Q: What does r2SCAN ΔSCF on r2SCAN+rVV10 geometries give for a Si atom (in SiH; bonded to H, and to 3 O of the surface) of the adsorbed product of the step O-H* + (O)2SiHCl* → (O)3SiH* + HCl (earlier: SiHCl3 binds at O-H and loses Cl as HCl, then the grafted group loses Cl as HCl to another O-H) on hydroxylated (0001) surface of α-Al2O3 with a bridging OH density of 15.3 nm⁻² (coverage 0.73 per nm²) (remark: not checked against measurements; the product may have lower forms)?
A: The shift in silicon 2p3/2 binding energy from that of silicon bonded to H and 3 Cl in SiHCl3 vapour is -3.80 eV, the Si 2p3/2 CLS, initial-state component, relative to Si bonded to H and 3 Cl in SiHCl3(g) is -3.21 eV and the final-state relaxation contribution to the Si 2p3/2 core-level binding-energy shift vs. gaseous SiHCl3 (Si bonded to H and 3 Cl) is -0.59 eV.

Task: estimate the PBEsol ΔSCF on r2SCAN+rVV10 geometries result for a Si atom (in C3H9Si; bonded to 3 C, and to 3 Re of the surface) of the adsorbed product of the step SiMe3(NMe2) → SiMe3* + NMe2* on bare (0001)-oriented rhenium surface (coverage 0.95 per nm²) (remark: not checked against measurements; the product may have lower forms).
Answer: core-level Si 2p3/2 binding-energy shift (relative to Si bonded to N and 3 C in gaseous SiMe3(NMe2), after adding the adsorbate-free surface's work function) -0.89 eV

Task: estimate the HSE06 ΔSCF on r2SCAN+rVV10 geometries result for a Si atom (in C3H9ClSbSeSi; bonded to 3 C and Se) of the adsorbed product of the step O-SbCl2* + Se(SiMe3)2 → O-SbCl(Se(SiMe3))* + SiMe3Cl (earlier: SbCl3 binds at O-H and loses Cl as HCl) on silanol-terminated SiO2 (α-cristobalite, (101) face) with 4.9 single ≡Si–OH sites per nm² (coverage 0.61 per nm²) (remark: not checked against measurements; the product may have lower forms; less sure, as electrons probably drifted into a level that the hole pulls down).
Answer: core-level Si 2p3/2 binding-energy shift (relative to Si bonded to 3 C and Se in gaseous Se(SiMe3)2) -0.12 eV

Task: estimate the r2SCAN ΔSCF on r2SCAN+rVV10 geometries result for a Si atom (in Cl5Si2; bonded to 3 Cl and Si) of the adsorbed product of the step O-H* + Si2Cl6 → O-Si(SiCl3)Cl2* + HCl (SiCl3 = trichlorosilyl) on Ge(100)-(2×1):H,OH with one of each on every dimer and all OH along the same edge of the row (coverage 0.78 per nm²) (remark: not checked against measurements; the product may have lower forms).
Answer: Si 2p3/2 XPS chemical shift referenced to the Si atom bonded to Si and 3 Cl in the free Si2Cl6 molecule -1.30 eV, initial-state Si 2p3/2 CLS vs. Si with 3 Cl and one Si as nearest neighbors in Si2Cl6 vapor -0.22 eV and Si 2p3/2 BE shift due to final-state effects (ref. Si bound to 3 Cl and Si in Si2Cl6 vapour) -1.08 eV

Q: What does PBEsol ΔSCF on r2SCAN+rVV10 geometries give for a Si atom (in SiH3; bonded to 3 H, and to O of the surface) of reacted trisilylamine (split into H6NSi2 (on Hf) and SiH3 (on O)) on surface-fluorinated monoclinic HfO2(001) bearing 7.6 bridging fluorine atoms per square nanometer (coverage 0.95 per nm²) (remark: not checked against measurements; one of several forms of this termination; the surface is metastable, as it has a lower form; other products may be lower)?
A: The Si 2p3/2 binding energy shift relative to Si bonded to 3 H and N in gas-phase SiH3(NSi2H6) is 0.15 eV.

Q: What does PBEsol ΔSCF on r2SCAN+rVV10 geometries give for a Si atom (bonded to H and 2 N, and to O and Ru of the surface) of intact adsorbed SiH2(NMe2)2 on Ru(0001) with a quarter monolayer of atomic oxygen adsorbed at hcp hollows in a (2×2) arrangement (coverage 0.99 per nm²) (remark: not checked against measurements; at best metastable, as a reacted form is lower; a bond of the surface opens)?
A: The core-level Si 2p3/2 binding-energy shift (relative to Si bonded to 2 H and 2 N in gaseous SiH2(NMe2)2, after adding the adsorbate-free surface's work function) is -0.57 eV.

Q: What does HSE06 ΔSCF on r2SCAN+rVV10 geometries give for a Si atom (in a molecule with no bond to the surface; bonded to N and 3 C) of intact adsorbed SiMe3(NMe2) on amorphous Si3N4 bearing 4.3 NH2 groups and 4.3 NH groups per square nanometer (coverage 0.86 per nm²) (remark: not checked against measurements; one small patch, and a learned potential made the glass; the surface is metastable, as it has a lower form)?
A: The Si 2p3/2 core-electron binding energy shift (ΔCEBE) from Si attached to N and 3 C in an isolated Me3SiNMe2 molecule is -0.60 eV.

Task: estimate the r2SCAN ΔSCF on r2SCAN+rVV10 geometries result for a Si atom (in C3H9Si; bonded to 3 C, and to O of the surface) of reacted SiMe3Cl (split into C3H10OSi (with OH from the slab, with no bond to the surface) and Cl (on Ga)) on OH/H-terminated GaN(10-10) (one OH on each top-layer Ga, one H on each top-layer N) (coverage 1.01 per nm²) (remark: not checked against measurements; other products may be lower).
Answer: ΔBE(Si 2p3/2) vs. Si bonded to 3 C and 1 Cl in Me3SiCl(g) -1.61 eV, Si 2p3/2 ΔE_i, initial-state part, relative to Si bonded to 3 C and Cl in gaseous TMCS -0.78 eV and relaxation contribution to the Si 2p3/2 BE shift relative to Si bonded to 3 C and Cl in the free SiMe3Cl molecule -0.83 eV

Q: What does RPBE ΔSCF on r2SCAN+rVV10 geometries give for a Si atom (bonded to N and 3 C) of intact adsorbed trimethyl(pyrrolidino)silane on bare (111)-oriented copper surface (coverage 0.67 per nm²) (remark: not checked against measurements)?
A: The core-level Si 2p3/2 binding-energy shift (relative to Si bonded to N and 3 C in gaseous SiMe3(NC4H8), after adding the adsorbate-free surface's work function) is -0.20 eV.

Task: estimate the all-electron r2SCAN ΔSCF on r2SCAN+rVV10 geometries result for a Si atom (bonded to 2 H and 2 C) of gaseous dimethylsilane (SiH2Me2) (isolated molecule).
Answer: Si 2p3/2 core-level shift with respect to Si bound to 4 H atoms in gaseous SiH4 -0.85 eV

Q: What does r2SCAN ΔSCF on r2SCAN+rVV10 geometries give for a Si atom (in ClH2Si; bonded to 2 H and Cl, and to O of the surface) of reacted SiH2Cl2 (split into ClH2Si (on O) and Cl (on Ta)) on amorphous Ta2O5 with 4.7 OH per nm² (coverage 0.79 per nm²) (remark: not checked against measurements; one small patch, and a learned potential made the glass; the surface is metastable, as it has a lower form; other products may be lower)?
A: The Si 2p3/2 binding energy shift with respect to Si bound to 2 H and 2 Cl atoms in gaseous SiH2Cl2 is -2.14 eV, the initial-state ΔBE of Si 2p3/2 (reference: Si bonded to 2 H and 2 Cl in SiH2Cl2 vapor) is -1.07 eV and the final-state component of the Si 2p3/2 CLS vs Si bonded to 2 H and 2 Cl in SiH2Cl2(g) is -1.07 eV.

Task: estimate the PBEsol ΔSCF on r2SCAN+rVV10 geometries result for a Si atom (in Cl5Si2; bonded to 2 Cl and Si, and to P of the surface) of reacted Si2Cl6 (split into Cl5Si2 (on P) and Cl (on In)) on clean InP(110) surface (coverage 0.68 per nm²) (remark: not checked against measurements; other products may be lower).
Answer: Si 2p3/2 XPS chemical shift referenced to the Si atom bonded to Si and 3 Cl in the free Si2Cl6 molecule -2.14 eV